Computed values

Formula & Case & Method & Theoretical widest band gap in the vicinity of the Fermi level [eV] & Theoretical HOMO-LUMO energy gap ΔEHL [eV] \\
\hline
hexagonal perovskite rubidium nickel chloride & neutral V_Rb defect, cell size N_atoms = 30 & LDA & 0.435 & 0.000 \\